Simulation summary

silver grain-boundary diffusion along the CSL Σ5 (310)[001] symmetric tilt boundary in face-centred cubic copper was studied in RPBE (remark: the same calculation in r2SCAN missed its lab check), where its E_seg relative to the most stable bulk Cu site (negative = bound) equals -0.66 eV.